Computed values

HSE06 predicts that Ag$_{2}$HgSiSTe$_{3}$ (space group Cm) has a min. optical phonon freq. at Γ (imag. as negative) of 27.58 cm⁻¹.
SevenNet-l3i5 (machine-learned potential) gives Ca$_{2}$Pt$_{3}$Sn (space group R-3m) an atomic volume of 20 A^3/atom.